## Sb in place of one Si atom in the top plane of the Si/Ti-terminated TiSi(210) surface, axes b < c < a
rev-vdW-DF2 results
h_Sb above the clean-surface top atomic plane: 0.44 Å
off-site displacement of Sb: 0.45 Å
distance between Sb and the closest Si atom: 2.67 Å
distance between Sb and the closest Ti atom: 2.72 Å
Sb Bader charge: -0.91 e
maximum displacement of the host atoms: 0.11 Å